Calculated properties

r2SCAN meta-GGA gives the Mg-Pt-Ga compound Mg$_3$PtGa (P2$_1$/c) an average partial charge on magnesium by Bader partitioning of 1.50 e, an average partial charge on platinum by Bader partitioning of -3.22 e and an average partial charge on gallium by Bader partitioning of -1.29 e.
r2SCAN+rVV10 gives PtSeS (P2$_1$/m) a Pt 5d orbital occupancy per atom of 8.3, an occupied Pt 5d band centre relative to the VBM of -4.44 eV, a Se 4p orbital occupancy per atom of 4.3, an occupied Se 4p band centre relative to the VBM of -3.86 eV, a S 3p orbital occupancy per atom of 4.4 and an occupied S 3p band centre relative to the VBM of -3.92 eV.
r2SCAN meta-GGA predicts that ZnAl8 (I4/mmm) has a real permittivity ε′ at 633 nm of -48 and an imaginary dielectric function ε$_2$(633 nm) of 49.
r2SCAN+U gives Sr4Mn3Ge3O15 (P63/m) an Im ε$_{inter}$ at ħω = 3 eV of 0.81 and an Im ε$_{inter}$ at ħω = 5 eV of 1.9.
r2SCAN meta-GGA gives VW4Mo2 (P-1) a L* value of 80, a CIELAB a* of 2, a b* of 1 and a chroma (C*$_{ab}$) of 2.
r2SCAN+rVV10 shifted to the HSE06 gap predicts that NaSCN·2H$_2$O (C2/c) has a n$_b$(589 nm) of 1.55, a n(589 nm) nearly ⊥ ab of 1.55 and a refractive index at 589 nm in a direction 9° from the a axis of 1.96.
r2SCAN meta-GGA predicts that the Sc-Ti-Ga compound Sc$_3$TiGa$_4$ (Pmma) has a Sc 3d orbital occupancy per atom of 1.9, a centre of gravity of the occupied Sc 3d states with respect to the Fermi energy of -1.99 eV, a Ti 3d orbital occupancy per atom of 2.9, a centre of gravity of the occupied Ti 3d states with respect to the Fermi energy of -1.52 eV, a Ga 4s orbital occupancy per atom of 1.2 and a centre of gravity of the occupied Ga 4s states with respect to the Fermi energy of -6.79 eV.
r2SCAN+U+rVV10 shifted to the HSE06 gap predicts that the rubidium cobalt chloride RbCoCl$_3$ (P6$_3$/mmc) has an energy at which direct absorption first reaches 1 per micrometre of 4.42 eV, a calculated absorption edge offset above E$_g$ of 0.12 eV, an energy at which direct absorption first reaches 10 per micrometre of 5.26 eV, a direct absorption coefficient at 589 nm of 0.00 per μm and a theoretical maximum power conversion efficiency of a 0.5 μm thick solar cell from direct absorption of 0.0 %.
HSE06 hybrid DFT predicts that Na3PaV2Te6 (C2/m) has a calculated E$_g$ of 1.82 eV.
r2SCAN+rVV10 predicts that Ag2ICl2 (Immm) has a small-sphere absorption in water over the 400–700 nm range of 27 μm²/μm³ and a small-sphere absorption in water over the 700–1350 nm range of 5.8 μm²/μm³.
r2SCAN meta-GGA gives Y$_2$Pt$_4$GeSi$_3$ (P-4m2) a stiffness matrix element C$_{11}$ of 230 GPa, a stiffness matrix element C$_{12}$ of 98.1 GPa, a stiffness matrix element C$_{13}$ of 147 GPa, a stiffness matrix element C$_{33}$ of 231 GPa, a stiffness matrix element C$_{44}$ of 63.5 GPa and a stiffness matrix element C$_{66}$ of 15.0 GPa.
r2SCAN meta-GGA gives ordered W$_{0.8}$Mo$_{0.2}$ (I4/m) a real permittivity ε′ at 633 nm of 6.3 and an imaginary dielectric function ε$_2$(633 nm) of 27.
r2SCAN meta-GGA predicts that the barium zinc silicide Ba$_3$Zn$_4$Si$_4$ (Immm) has a nearest-neighbour spacing d(Si–Si) of 2.45 Å, a minimum Zn–Si interatomic distance of 2.49 Å and a minimum Ba–Zn interatomic distance of 3.34 Å.
HSE06 hybrid DFT predicts that the lanthanum manganese antimonide La$_4$Mn$_3$Sb$_8$ (I-42m) has a calculated E$_g$ of 0.00 eV.
HSE06 hybrid DFT gives ordered K$_{2.5}$Li$_{0.5}$As (P6$_3$/mmc) a calculated direct band gap of 0.91 eV and a calculated band gap including spin-orbit coupling of 0.83 eV.
When Sn2P2Se6 (P21/c) is measured, the density is 5.056 g/cm³ (single crystal, calculated from X-ray cell). r2SCAN+rVV10 gives Sn$_2$P$_2$Se$_6$ (Pc) an E_above_hull of 10 meV atom⁻¹, an energy of cohesion of 3.32 eV/atom, a density of 4.90 g/cc and a formation enthalpy with spin-orbit coupling of -0.290 eV/atom.